Computed values

formula  space group  system  theory  remark  highest Γ-point phonon frequency [cm⁻¹]
orthorhombic MoPt₂  Immm  uniaxial strain ε = -1% along [010]  MEAM (force field)  without LO-TO splitting  212
monoclinic BiSb₃SeTe₅  Pm  in the unit cell of InSb₃SeTe₅  PET-OMat-S+D3(BJ) (machine-learned potential)  without LO-TO splitting  172
Hg8SSe7  P3m1  -  PBEsol  without LO-TO splitting  246
monoclinic ordered Sr₂MgSb₁.₅As₀.₅  Cm  -  r2SCAN  without LO-TO splitting  259
Zn3PCl3  Pm  -  PBEsol  without LO-TO splitting  410
B8 aluminum monophosphide  -  -  r2SCAN  without LO-TO splitting  456
CaCdOS  P63mc  -  HSE06  without LO-TO splitting  558
ZnThBr6  C2/m  -  r2SCAN+D3(BJ)  without LO-TO splitting  197
rhombohedral Al₄As₄CdSe  R3m  -  PBEsol  without LO-TO splitting  382
trigonal GaIn₂Na₃O₆  P3̄1m  uniaxial strain ε = +1% along [0001]  PBEsol  without LO-TO splitting  504
tetragonal AgCdCuSe₄Sn  I4̄  -  r2SCAN  without LO-TO splitting  224
orthorhombic Hf₄PtZn  Cmmm  -  PBEsol  without LO-TO splitting  177